According to r2SCAN meta-GGA, a vanadium-on-Nb substitution in Ta2NbC3 (P-3m1) (sublattice concentration 1/4) has an electronic DOS in a window of about ±0.4 eV centered on the Fermi energy of 0.334 states/eV per atom.
According to r2SCAN+D4, the (110) AlB2P3 surface (Cmc21) (15.5 Å thin film) has an ionization potential of 5.2 eV.
At the DFT (PBEsol) level, GaAl2As2Sb (P3m1) (remark: doubtful) shows an elastic stiffness constant C44 of 31.15 GPa, a polycrystalline Poisson's ratio ν (Hill average) of 0.286, an empirically estimated Vickers hardness of 4.718 GPa, a vL (polycrystal) of 4.872 km s⁻¹, a transverse sound velocity vt of the polycrystalline aggregate of 2.667 km s⁻¹ and a Debye temperature from elastic constants of 303.2 K.
According to DFT (PBEsol), the (100) HfSnO4 surface (P21/m) (11.3 Å thin film) has an ionization potential of 7.0 eV.